DFT results

crystal & space group & case & method & result & experimental value \\
\hline
rhombohedral CoPd & R$\bar{3}$m & - & GGA-PBE & net moment 1.08 μB/atom & CoPd (phase not stated): saturation moment per atom = 1.16 μB \\
AlInO3 & R3c & - & MACE-MPA-0 (machine-learned potential) & shear modulus (Hill average) 91.29 GPa; Young's modulus (Hill average) 231.7 GPa; elastic constant C11 344.4 GPa; elastic constant C12 148.3 GPa; elastic constant C13 84.77 GPa; elastic constant C33 231.6 GPa & - \\
cubic PtNiSi(110) surface & F$\bar{4}$3m & 7.8 Å film & GGA-PBEsol & density of states within about 0.2 eV of the Fermi level 0.528 states/eV per atom & - \\
tetragonal RuPd$_{2}$NiGe$_{2}$(100) surface & P4/nmm & 3.6 Å film & GGA-PBEsol & work function 4.82 eV & - \\